First-principles data

crystal & space group & case & theory & remark & result \\
\hline
C26H16 & P-1, no. 2 & under an applied pressure of 1 GPa & rVV10 & doubtful: the cell isn't fully relaxed; without LO-TO splitting & highest zone-center phonon frequency 3120 cm-1 \\
Mg2Co2Ge & P4/mbm, no. 127 & - & DFT (PBEsol) & without LO-TO splitting & highest zone-center phonon frequency 338 cm-1 \\
UFe4C4 & I4/m, no. 87 & - & optB88-vdW & doubtful: it includes the strain energy of another functional's geometry & formation energy -0.07 eV/atom \\
C3ClN & P2_1/m, no. 11 & under an applied pressure of 1.5 GPa & rev-vdW-DF2 & - & computed band gap 3.21 eV \\